DFT results

Q: What does r2SCAN meta-GGA give for Ti3Nb2N6 (Cmmm, No. 65)?
A: The volumetric mass density is 5.94 g/cm^3, the formation energy with respect to competing phases is 44 meV atom⁻¹, the E_coh per atom is 6.63 eV/atom and the density of states at the Fermi level is 0.22 per eV per atom.

Measurements on ScVO4 (I41/amd) find a density of 3600 kg/m³.
Task: estimate the r2SCAN+U result for zircon-type ScVO4.
Answer: volumetric mass density 3.77 g/cm^3 and formation energy with respect to competing phases -53 meV atom⁻¹

Q: What does r2SCAN+rVV10 give for In2TeO6 (P321)?
A: The volumetric mass density is 6.82 g/cm^3 and the E_coh per atom is 4.42 eV/atom.

Q: What does r2SCAN+D4 give for PrSiC6 (P6/mmm)?
A: The volumetric mass density is 4.17 g/cm^3 and the density of states at the Fermi level is 0.253 per eV per atom.

Task: estimate the r2SCAN meta-GGA result for Sr3Mg4ON4 (R-3m, No. 166).
Answer: volumetric mass density 4.04 g/cm^3, formation energy with respect to competing phases 0 meV atom⁻¹ and E_coh per atom 4.07 eV/atom

Task: estimate the r2SCAN meta-GGA result for RuCu (Fd-3m).
Answer: volumetric mass density 10.65 g/cm^3, formation energy with respect to competing phases 256 meV atom⁻¹, E_coh per atom 4.83 eV/atom and density of states at the Fermi level 0.74 per eV per atom

Q: What does r2SCAN+rVV10 give for Li2CdAs4O12 (R-3)?
A: The volumetric mass density is 5.32 g/cm^3, the formation energy with respect to competing phases is 2 meV atom⁻¹ and the E_coh per atom is 4.31 eV/atom.

Experimentally, KCN (cubic, Fm-3m) has a density of 1.52 g/cm³ (298 K).
Task: estimate the r2SCAN+rVV10 result for orthorhombic KCN (Pmmn, No. 59).
Answer: volumetric mass density 1.65 g/cm^3 and E_coh per atom 4.86 eV/atom

Task: estimate the r2SCAN meta-GGA result for MgHfO3 (Pna21, No. 33).
Answer: volumetric mass density 7.58 g/cm^3, formation energy with respect to competing phases 73 meV atom⁻¹ and E_coh per atom 6.72 eV/atom

Task: estimate the HSE06 hybrid DFT result for PbGe7O16 (C2, No. 5) (non-spin-polarized).
Answer: volumetric mass density 4.11 g/cm^3

Q: What does r2SCAN+U give for NiSeO3 (Pnma)?
A: The volumetric mass density is 5.59 g/cm^3 and the formation energy with respect to competing phases is 17 meV atom⁻¹.

Q: What does r2SCAN meta-GGA give for NaCa6GdF16 (Cm, No. 8)?
A: The volumetric mass density is 4.04 g/cm^3 and the formation energy with respect to competing phases is 35 meV atom⁻¹.